Simulation summary

La6Co2N [C2/m] by r2SCAN meta-GGA → DOS within ~0.2 eV of E$_F$ 0.904 states/eV per atom
tetragonal PtZn$_3$ [I4/mmm, #139] by AM05 → DOS within ~0.2 eV of E$_F$ 0.280 states/eV per atom
In$_2$Se$_4$Zn, Cu-on-Zn substitution (CuZn) in a sheet, 1 in every 4 substituted by r2SCAN+D3(BJ) (remark: doubtful: the moment doesn't fit the electron count, so bands are partly filled on this k-mesh) → total magnetization of the cell 0.778 μB, maximum local spin moment 0.229 μB
monoclinic BrF$_2$HgRb(110) surface [P2$_1$/m, #11], 11.7 Å thick film by HISS → computed lowest direct band-gap energy E$_{dir}$ 4.539 eV
orthorhombic Ag$_3$Cs$_4$CuO$_4$ [Fmm2, #42] by HSE06 hybrid DFT → Debye temperature from elastic wave velocities 146.1 K
Li2FeSiO4 [Pmn21], Sb substituting for Fe, 1 in 4 by r2SCAN0 (remark: doubtful: the moment doesn't fit the electron count, so bands are partly filled on this k-mesh) → computed widest band gap in the vicinity of the Fermi level 3.918 eV, computed HOMO-LUMO gap 0.000 eV, total magnetization of the cell 11.25 μB, maximum local spin moment 3.519 μB
tetragonal Al$_4$EuIrSi$_2$ [P4/mmm, #123], Mn-on-Ir substitution (MnIr), 1 in every 4 substituted by DFT (PBEsol) → unit cell dimension a 4.130 angstrom, c 8.256 angstrom, ⟨d$_{NN}$⟩ (dopant site, 8-fold coordination) 2.420 angstrom, lattice volume change on a per-atom basis -0.928 %
tetragonal C$_4$NbTa$_2$Ti(110) surface [P4/mmm, #123], 4.4 Å thick film by HSE06 hybrid DFT → work function Φ 3.33 eV
monoclinic AsSe$_3$Tl [P2$_1$, #4] by PET-MAD-S 1.6 (machine-learned potential) → heat of formation -0.22 eV atom⁻¹
Ti6Bi2As [P31m] by TPSS → DOS within ~0.4 eV of E$_F$ 0.968 states/eV per atom
hexagonal Sc$_3$Si$_2$Zn$_4$ [P-62m, #189] by HSE06 hybrid DFT → DOS within ~0.4 eV of E$_F$ 0.275 states/eV per atom, arithmetic mean of the Voigt and Reuss shear moduli 78.32 GPa, polycrystalline Young's modulus (Hill) 185.5 GPa, C$_{11}$ 189.5 GPa, C$_{12}$ 41.97 GPa, C$_{13}$ 59.45 GPa
trigonal S$_2$Se$_2$SnTa [P-3m1, #164], Sb-on-S substitution (SbS), 1 in every 8 substituted by rev-vdW-DF2 → DOS within ~0.4 eV of E$_F$ 0.380 states/eV per atom
trigonal CdMgTe$_6$Zn$_4$ [P3m1, #156] by r2SCANh → computed widest band gap in the vicinity of the Fermi level 2.023 eV, computed HOMO-LUMO gap 2.023 eV
Ru3PtGa4 [R-3m], (10-10) surface, 6.1 Å film by GAM → DOS within ~0.2 eV of E$_F$ 0.865 states/eV per atom
Au [Im-3m] by r2SCAN meta-GGA → unit cell dimension a 3.278 angstrom
tetragonal Al$_8$In(001) surface [I4/mmm, #139], 6.0 Å thick film by vdW-DF2 (remark: doubtful: it includes the strain energy of another functional's geometry) → surface energy γ 0.46 J m⁻²
pyrite-type N$_2$Sn(001) surface, 10.2 Å thick film by HSE12s → ionisation energy 4.53 eV
monoclinic BiSb$_3$Te$_6$ [Pm, #6], isolated sheet, 1-layer-thick film by r2SCAN+D3(BJ) → energy of cleavage 0.30 J m⁻²
orthorhombic AlNiPt [Pnma, #62] by PET-OMat-S (machine-learned potential) → bulk elastic modulus 186 GPa
monoclinic C$_8$Si$_7$Ti [Cm, #8], neutral Si vacancy (VSi) (site 2 of 7), 32-atom supercell, referenced to the pure elements by r2SCAN meta-GGA (remark: doubtful: the cell, or its vacuum, may be too small for this result) → defect formation energy 5.93 eV
trigonal Mo$_2$S$_3$Se$_3$W [P3m1, #156], neutral Mo vacancy (VMo) (next to 3 S and 3 Se), 36-atom supercell, referenced to the pure elements by PET-OMat-S+D3(BJ) (machine-learned potential) → defect formation energy 5.44 eV
tetragonal Nb$_2$Pd(101) surface [I4/mcm, #140], 4.0 Å thick film by BEEF-vdW (remark: doubtful: it includes the strain energy of another functional's geometry) → surface energy γ 1.90 J m⁻²
rhombohedral AuCu$_2$Sn$_3$ [R-3, #148] by PET-OMat-S (machine-learned potential) → average volume per atom 21.0 Å3/atom
orthorhombic AgCo$_2$F$_8$Ga [Cmmm, #65], neutral interstitial H (H$_\text{i}$), supercell of 24 atoms by PBEsol+DMFT (remark: not the ground state) → largest local d moment surviving at long times in the paramagnet 2.945 μB, max. d-shell μ$_{inst}$ 2.955 μB